r2SCAN-D4//ωB97X-D3(BJ) run on gas-phase DEA channel NH2Br + e⁻ → NHBr⁻ (as loosely bound fragments) + H (remark: not checked against measurements) finished: minimum energy thermochemically required for the reaction at 0 K = 2.21 eV